Computed values

GaIrS (gallium iridium sulfide) (space group #31), 193Ir Mössbauer spectrum; DFT-r2SCAN; iridium quadrupole splitting Δ: 5.07 mm/s; main component V_zz of the EFG tensor at Ir: 31.1 ×10²¹ V/m²; η_Q(Ir): 0.59